DFT results

Q: What does HSE12 give for AgAuHgO₄ (P-1, #2)?
A: The computed band gap is 2.19 eV.

Q: What does r2SCAN meta-GGA give for a (010)-oriented surface of CaMg₅Sn₆ (C2/m, #12) (14.3 Å slab)?
A: The computed band gap is 0.00 eV.